{"compound": "gas-phase reaction PtMe2(tmeda) → PtMe(tmeda) + Me", "system": "tmeda: tetramethylethylenediamine", "method": "PBE0-D3(BJ)", "initial-state Pt-C bond length for the ligand that is lost [Å]": 2.019, "overall Wiberg-Mayer bond order between the leaving ligand and the rest of the complex": 0.76, "relaxed force constant of the bond that breaks [N/m]": 268, "net charge on the dissociating ligand in the undissociated reactant from Bader analysis [e]": -0.27, "electronic dissociation energy to unrelaxed fragments [kJ mol⁻¹]": 369}